DFT results

formula & case & theory & remark & result \\
\hline
amorphous In-Ga-Zn oxide (In:Ga:Zn = 4:1:1) & O atom (bonded to 4 In; 3.09 Å from the defect) at interstitial H (charge -1; as a hydroxyl; nearest metals In at 2.6 Å, In at 2.6 Å, Zn at 2.7 Å, In at 2.8 Å and In at 2.8 Å) & HSE06 on r2SCAN geometries & such values missed their lab check; a learned potential made the glass; metals trap two of the electrons, and in HSE06 such forms are almost never as stable as charge +1 & C_Q (e²qQ/h) of ¹⁷O 2.77 MHz \\
amorphous In-Zn-O with In:Zn = 2:1 & O atom (bonded to 4 In at 2.16 to 2.41 Å), undefected host, quenched structure no. 2 & r2SCAN with semicore states & such values missed their lab check; a learned potential made the glass; the sign means little, as η is near 1 & C_Q (e²qQ/h) of ¹⁷O 2.19 MHz \\
amorphous form of InGaZnO$_{4}$ & O atom (bonded to 2 Ga and 1 Zn; 2.82 Å from the defect) at interstitial H (charge -1; as a hydroxyl; nearest metals In at 2.4 Å, Zn at 2.5 Å, Ga at 2.6 Å, Zn at 2.9 Å and In at 3.0 Å) & r²SCAN & such values missed their lab check; a learned potential made the glass; the structure isn't a minimum in HSE06; it may ionize in a larger cell; metals trap two of the electrons, and in HSE06 such forms are almost never as stable as charge +1 & C_Q (e²qQ/h) of ¹⁷O 5.90 MHz; η (EFG) 0.46 \\
amorphous indium gallium zinc oxide with an atomic ratio of In:Ga:Zn = 3:2:1 & O atom (bonded to 2 In, 1 Ga and 1 Zn; 3.85 Å from the defect) at interstitial H (charge -1; as a hydroxyl; nearest metals Zn at 2.6 Å, Ga at 2.6 Å, In at 2.8 Å, Ga at 2.9 Å and Zn at 3.3 Å) & HSE06 on r2SCAN geometries & such values missed their lab check; a learned potential made the glass; metals trap two of the electrons, and in HSE06 such forms are almost never as stable as charge +1; includes a lasting rearrangement of the glass & C_Q (e²qQ/h) of ¹⁷O 2.16 MHz \\
amorphous indium gallium zinc oxide with an atomic ratio of In:Ga:Zn = 1:1:2 & O atom (bonded to 1 In, 1 Ga and 2 Zn; 3.95 Å from the defect) at interstitial H (charge -1; as a hydroxyl; nearest metals In at 2.5 Å, In at 2.6 Å, Zn at 2.6 Å, Zn at 2.8 Å and In at 2.9 Å) & HSE06 on r2SCAN geometries & such values missed their lab check; a learned potential made the glass; metals trap two of the electrons, and in HSE06 such forms are almost never as stable as charge +1 & C_Q (e²qQ/h) of ¹⁷O 2.81 MHz \\
amorphous indium gallium zinc oxide with an atomic ratio of In:Ga:Zn = 2:1:3 & O atom (bonded to 1 In, 1 Ga and 1 Zn; 2.57 Å from the defect) at interstitial H (charge -1; as H on metal; nearest metals Ga at 1.7 Å, Zn at 2.0 Å, Zn at 2.4 Å, Zn at 2.8 Å and Zn at 3.2 Å) & r²SCAN & such values missed their lab check; a learned potential made the glass; usually not the lowest form at this charge & C_Q (e²qQ/h) of ¹⁷O 3.81 MHz; η (EFG) 0.78 \\
amorphous In-Ga-O with In:Ga = 3:1 & O atom (bonded to 2 In and 1 Ga; 2.80 Å from the defect) at interstitial H (charge -1; as H on metal; nearest metals In at 1.8 Å, In at 1.9 Å, Ga at 3.1 Å, In at 3.2 Å and In at 3.4 Å) & r²SCAN & such values missed their lab check; a learned potential made the glass; usually not the lowest form at this charge; includes a lasting rearrangement of the glass; the sign means little, as η is near 1 & C_Q (e²qQ/h) of ¹⁷O -4.41 MHz; η (EFG) 0.98 \\
amorphous In-Ga oxide (In:Ga = 1:1) & O atom (bonded to 2 In and 1 Ga at 1.84 to 2.24 Å), defect-free, quenched sample 1 & HSE06 on r2SCAN geometries & such values missed their lab check; a learned potential made the glass & C_Q (e²qQ/h) of ¹⁷O 5.86 MHz \\
amorphous In-Zn-O with In:Zn = 1:1 & O atom (bonded to 4 In; 3.83 Å from the defect) at interstitial H (charge -1; as H on metal; nearest metals In at 1.8 Å, Zn at 2.3 Å, Zn at 2.7 Å, Zn at 2.9 Å and Zn at 3.0 Å) & HSE06 on r2SCAN geometries & such values missed their lab check; a learned potential made the glass; usually not the lowest form at this charge; includes a lasting rearrangement of the glass & C_Q (e²qQ/h) of ¹⁷O 0.99 MHz \\
amorphous indium gallium zinc oxide with an atomic ratio of In:Ga:Zn = 10:1:1 & O atom (bonded to 3 In and 1 Zn at 1.96 to 2.28 Å), undefected host, quenched structure no. 3 & r²SCAN & such values missed their lab check; a learned potential made the glass & C_Q (e²qQ/h) of ¹⁷O 3.70 MHz; η (EFG) 0.38 \\
amorphous In-Ga-Zn oxide (In:Ga:Zn = 1:3:2) & O atom (bonded to 3 Ga and 1 Zn; 3.27 Å from the defect) at interstitial H (charge -1; as a hydroxyl; nearest metals Zn at 2.3 Å, Ga at 2.4 Å, Ga at 2.4 Å, In at 2.8 Å and In at 3.2 Å) & LAK on r2SCAN geometries & such values missed their lab check; a learned potential made the glass; metals trap two of the electrons, and in HSE06 such forms are almost never as stable as charge +1; includes a lasting rearrangement of the glass & C_Q (e²qQ/h) of ¹⁷O -2.57 MHz \\
amorphous indium gallium zinc oxide with an atomic ratio of In:Ga:Zn = 2:1:1 & O atom (bonded to 1 In and 2 Ga; 2.80 Å from the defect) at an O vacancy holding one H (charge -1; as H on metal; the missing O was bonded to 1 Ga and 2 Zn; nearest metals Zn at 1.6 Å, Ga at 1.6 Å, Zn at 2.2 Å, Zn at 2.6 Å and In at 3.3 Å) & HSE06 on r2SCAN geometries & such values missed their lab check; a learned potential made the glass; the structure isn't a minimum in HSE06; it may ionize in a larger cell; metals trap two of the electrons, and in HSE06 such forms are almost never as stable as charge +1 & C_Q (e²qQ/h) of ¹⁷O 5.53 MHz \\